At the GGA-PBEsol level, SrCu2Sb2 (P4/nmm, no. 129) ((001) plane strained biaxially by +1%, remaining dimensions unchanged) shows an electronic DOS in a window of about ±0.2 eV centered on the Fermi energy of 0.309 states/eV per atom, a strain energy per atom of 1.850 meV atom⁻¹ and a mean biaxial stress (tension positive) of 1.477 GPa. According to GGA-PBE, an atomically thin sheet of HfZrO3Te (remark: doubtful) has an E_vac − E_CBM of 4.2 eV. At the HSE06 hybrid DFT level, Ba2RuNbO6 (P4/mmm, no. 123) shows a total magnetic moment per atom of 0.1 Bohr magnetons per atom. According to GGA-PBE, Cd3Hg3S4Se2 (P3m1, no. 156) has a V/N of 28 Å^3/atom.